DFT results

We ran RPBE ΔSCF on r²SCAN+rVV10 geometries on a surface Ti atom (bonded to 3 O, and to N of the adsorbate; 0.6 Å above the adsorbate-free surface's top heavy atom) beside intact adsorbed NH2 on TiN(111), with a full layer of O in the places of the next N, and H on one O in three (coverage 1.08 per nm²) (remark: its lab check passed, but had no case like this; an idealized termination; at best metastable, as a reacted form is lower; a bond of the surface opens) and found that its ΔBE(Ti 2p3/2) vs. the substrate peak is 1.03 eV.
When gaseous TaCl2I (name: dichloroiodotantalum) is calculated with binary-encounter-Bethe (BEB) theory on Hartree-Fock orbitals with an ωB97M-V threshold (remark: not checked against measurements; Hartree-Fock's electronic state may differ from DFT's; a ground state's spin is unsure), the electron collisional ionisation rate coefficient in a Maxwellian plasma with kT_e = 2 eV is 6.5e-16 m³/s, the electron collisional ionisation rate coefficient in a Maxwellian plasma with kT_e = 3 eV is 4.5e-15 m³/s, the electron collisional ionisation rate coefficient in a Maxwellian plasma with kT_e = 5 eV is 2.6e-14 m³/s and the electron collisional ionisation rate coefficient in a Maxwellian plasma with kT_e = 10 eV is 1.2e-13 m³/s.
We ran GGA-PBEsol on h-BN-like GaN with 8.33% B substitution on the cation sublattice, layers constrained to be planar (clamped to the wurtzite phase's (0001) plane at -1% biaxial strain, one quasi-random Ga44B4N48 cell) (remark: not checked against measurements) and found that its unit-cell edge length a is 3.098 Å and its lattice constant c is 5.358 Å.
We ran ωB97X-D3(BJ) on gaseous Pt(MeCp)Me3 (name: trimethyl(methylcyclopentadienyl)platinum) and found that its Hirshfeld charge q(Pt) is 0.49 e, its q_Hirshfeld(MeCp) is -0.09 e and its net Hirshfeld charge of each methyl (CH3) ligand is -0.13 e.
We ran r²SCAN on C on Al's site next to interstitial H in alpha-Al2O3 (R-3c) (charge +2, C1 symmetry, local vibrational mode: the 4th highest of 6, a bend or wag of H across its bond to O) (remark: may depend on the cell's size and k-points) and found that its Δω_harm (H→D at the defect) is -348.8 cm-1, its harmonic H/D frequency ratio with the defect's H replaced by D is 1.361 and its harmonic wavenumber shift Δν for ¹⁸O-for-¹⁶O substitution at one oxygen atom 1.01 Å from the defect's hydrogen is -2.4 cm-1.
We ran transition-state theory on r²SCAN+rVV10 on the reaction MoCl5 → MoCl4* + Cl* at a full inhibitor layer of butylphosphonic acid (bound by BuPO3H2 → PC4H10O3* + ½ H2; 5.4 per nm²), less one molecule per cell, on Cu(111) (clean surface) (1.48 nm² cell, gas at 10 Pa) (remark: not checked against measurements; each molecule is taken to wait as the bound ion; from a constrained structure, not a true saddle; the inhibitors move aside, over an unknown barrier; the reference layer relaxed to a lower form; the top may be a constrained point on the way into the layer; with estimated vibrations) and found that its log k_b (base 10, backward reaction, s⁻¹) at 400 °C is 0.7.
We ran r²SCAN on HSE06 geometries on a Cu_Zn center in B4 ZnO (charge +1, spin 1, about C1 symmetry, nucleus: O with 1 Cu at 1.91 Å and 3 Zn at 1.99 to 2.02 Å, 1.91 Å from the atom with the most spin) and found that its spin density integrated over the atom's Voronoi cell is 0.121 electrons.
We ran PBE0-D3(BJ) on gaseous MoCl5(thf) (thf: tetrahydrofuran) and found that its d_min(Mo-Cl), central atom to ligand is 2.244 Å, its longest Mo-Cl bond length, centre to ligand is 2.308 Å, its d(Mo-O), centre to ligand is 2.163 Å, its IAO partial charge of the central Mo atom is 1.27 e and its Bader charge of the central Mo atom is 2.22 e.
We ran rev-vdW-DF2 on decomposition of surface-bound CH to atomic C and H on the aluminum-terminated (100) facet of RuAl (remark: the barrier may be too low, as DFT didn't follow the whole path) and found that its length of the breaking C-H bond in the transition state is 1.67 Å, its modulus of the imaginary harmonic frequency of the transition structure on a rigid slab is 676 cm-1, its Bader charge on the adsorbate in the transition state (net) is -1.93 e and its ZPE correction to the forward barrier is -0.09 eV.
We ran DD-r²SCAN on the Va_Si-Li_i associate in diamond cubic Si (Fd-3m) (net spin 2 μB at charge +1 and 3 μB at charge 0) (remark: the spin is unsure) and found that its (0/+) level relative to the valence band maximum is 0.16 eV and its (0/+) level's depth below the conduction band minimum is 0.99 eV.
We ran r²SCAN on a free-standing 3.02 nm thick (0001) film of MoP (P-6m2) (19 atomic layers, both faces P-terminated, 300 K, current along [1-100]) (remark: not checked against measurements) and found that its conductance per unit width in the ballistic limit is 20.4 G₀/nm, its ballistic Landauer conductance per cross-sectional area G/A is 0.524 ×10¹⁵ S/m², its ballistic conductance per area normalized to the bulk value is 0.882 and its σ/σ_bulk (same constant τ) is 0.666.
When a K_Ga center in beta-Ga2O3 (C2/m) (on the 4i site with 6 O neighbours at a mean 2.00 Å) is calculated with HSE (remark: a lower state may be missing), the ZPL energy for electron capture by the -1 charge state is 2.61 eV, the lattice relaxation energy for electron capture by the -1 charge state is 1.23 eV, the avg. phonon energy (e⁻ capture at q = -1) is 56 meV, the lower bound to the Huang-Rhys S factor for electron capture at a centre in charge state -1 is 21.9, the classical barrier height E_b for radiationless electron capture at defect charge -1 is 0.39 eV and the emission peak energy for radiative electron capture in charge state -1 is 1.38 eV.
We ran HSE06 on r²SCAN geometries on cobalt interstitial in amorphous SiO2 (mean over cells' lowest sites) (remark: not checked against measurements; a learned potential made the glass) and found that its (+/2+) level relative to the valence band maximum is 2.91 eV, its (0/+) level relative to the valence band maximum is 4.93 eV and its (−/0) level relative to the valence band maximum is 5.71 eV.
When a Sr_Ga center in ZB GaAs (charge -1, Sr relaxed off the site, no free-carrier scattering, 1e20 defects/cm³) is calculated with PBEsol (partly with r²SCAN force constants) + T-matrix and Boltzmann transport (remark: the same calculation in r2SCAN missed its lab check on dopants that give free carriers; the defect's scattering is probably a little low; from a small supercell, whose images affect the defect strongly; rough, as an atom is too loosely held to be harmonic), the lattice thermal conductivity (T = 300 K, boundary mean free path Λ_b = 20 nm) is 4.33 W m-1 K-1, the lattice thermal conductivity (T = 300 K, boundary mean free path Λ_b = 100 nm) is 7.17 W m-1 K-1 and the lattice thermal conductivity (T = 300 K, boundary mean free path Λ_b = 1000 nm) is 9.75 W m-1 K-1.
We ran PBE0-D3(BJ)/SMD//B3LYP-D4 on the aqueous process yielding Si(OH)2(NH2)(OP(O)(OH)2) + SiH3(OH) from Si(OH)2(NH2)(OSiH3) + H3PO4 (undissociated molecules at 1 mol/L in pure water, no explicit solvent) (remark: checked against only a few measurements) and found that its Gibbs free energy of reaction at 25 °C is -4.2 kJ mol⁻¹.
When the elementary step RhCl(PF3)2* + B* → Rh(PF3)2* + BCl* on Rh(111) is calculated with rev-vdW-DF2 (remark: this method puts whole depositions too far uphill), the surface reaction energy ΔE, each adsorbate in its own cell is -0.30 eV.
When the gas-phase reaction ZnH(NH2) → Zn + NH3 is calculated with PBE0-D3(BJ) (remark: not checked against measurements), the ΔH_298K for the reaction is 0.8 kJ mol⁻¹ and the ΔrS(298 K, 1 bar) is 93 J/(mol K).
We ran ωB97M-V//ωB97X-D3(BJ) on the gas-phase dissociative ionization e⁻ + Se(OH)(OMe) → Se(OH) + OCH3⁺ (rearranged) + 2 e⁻ (remark: not checked against measurements) and found that its 0 K thermochemical limit for the reaction is 9.53 eV.
When gaseous RhH(chd)⁻ (doublet, anion of: (1,3-cyclohexadiene)hydridorhodium) is calculated with ωB97X-D3(BJ), the centre-to-ligand Rh–H distance is 1.682 Å, the shortest distance from the central rhodium atom to a ligand carbon atom is 2.150 Å, the longest center-to-ligand Rh–C distance is 2.156 Å and the H-Rh-chd angle is 146 degrees.
We ran PBEsol at r²SCAN's lattice on the O_N-H_i associate in w-AlN (charge 0, Cs symmetry, local vibrational mode: the highest of 3) and found that its harmonic vibrational wavenumber is 1868 cm-1.
When a Zn atom (neighbours O at 1.90, 1.90 and 2.07 Å; nearest metal In at 2.89 Å; 2.14 Å from the defect) at an O vacancy (charge +1; the missing O was bonded to 1 In, 1 Ga and 1 Zn; nearest metals In at 1.5 Å, Zn at 2.1 Å, Zn at 2.8 Å, Ga at 3.2 Å and Ga at 3.4 Å) in amorphous In-Ga-Zn oxide (In:Ga:Zn = 4:2:3) is calculated with HSE06 on r²SCAN geometries (remark: not checked against measurements; a learned potential made the glass; the isotropic part lacks core polarization; this form is never the stable one in HSE06), the isotropic ⁶⁷Zn hyperfine coupling constant is 53.9 MHz, the principal ⁶⁷Zn HFCC (smallest in magnitude) is 48.3 MHz, the principal ⁶⁷Zn HFCC (middle in magnitude) is 50.8 MHz and the principal ⁶⁷Zn HFCC (largest in magnitude) is 62.6 MHz.
When an O atom (neighbours In at 2.05 Å (which has 6 O), In at 2.12 Å (5 O), In at 2.13 Å (6 O)) in a-InGaZnO4 (defect-free, quenched sample 6, 1 eV broadening, energy scale calibrated to ZnO's measured peak) is calculated with LAK with a full core hole on r²SCAN geometries (remark: such values missed their lab check; a learned potential made the glass), the O K-edge absorption onset at a cross section of 0.25 Mb is 531.26 eV, the centroid energy of the O K-edge absorption spectrum between 528 and 548 eV is 538.34 eV, the X-ray absorption peak energy E_p (O K edge, 1st of 4 peaks) is 532.6 eV, the energy of the 2nd of 4 peaks in the O K-edge XANES is 534.7 eV, the E_peak (O K-edge absorption, peak 3 of 4) is 538.4 eV and the O K-edge XAS peak position (4th of 4 peaks) is 546.7 eV.
When RuB2-type OsB2 (r2SCAN structure, axes a < c < b) is calculated with r²SCAN + spin-orbit coupling, the ballistic-limit conductance per cross-sectional area, current crossing the (111) plane is 0.448 ×10¹⁵ S/m².
When a free-standing (001) film of 8 cation layers cut from polar orthorhombic (Pca21) Hf0.5Zr0.5O2 (polar axis c, Hf and Zr in alternate planes, with 2 H2O taken up on each face per 26 Å² cell, faces named by its polarization as cut) is calculated with HSE06 on r²SCAN+rVV10 geometries (remark: not checked against measurements), the energy of the parent bulk crystal relative to the bulk monoclinic (P21/c) phase is 67.1 meV per cation.